DFT results

Within LDA, Ge₅Si₃ (R3m, no. 160) (uniaxial strain ε = +2.25% along [0001]) is found to have an electron effective mass m* of 0.16 m₀.
Within LDA, MoWO₆ (P2₁/m, no. 11) (under biaxial strain of +2.25% in the (001) plane) is found to have an electron effective mass m* of 0.70 m₀.
Ta₂O₅ (Cmmm, no. 65) was studied in GLLB-SC (remark: doubtful), where its electron effective mass m* equals 0.55 m₀.
AlGa₂LuSe₆ (R3, no. 146) was studied in LDA, where its electron effective mass m* equals 0.08 m₀.
Within PBE, MgTiO3 (Pm-3m) is found to have an electron effective mass m* of 0.31 m₀.
Within GLLB-SC, TiSiC2 (P3m1) (remark: doubtful) is found to have an electron effective mass m* of 0.40 m₀.
Within PBEsol, Ga₄ZnMgO₈ (F-43m, no. 216) is found to have an electron effective mass m* of 0.25 m₀.
Within GFN1-xTB (tight binding), Ti₃HfO₈ (C222, no. 21) (under biaxial strain of -1% in the (001) plane) (remark: doubtful) is found to have an electron effective mass m* of 1.16 m₀.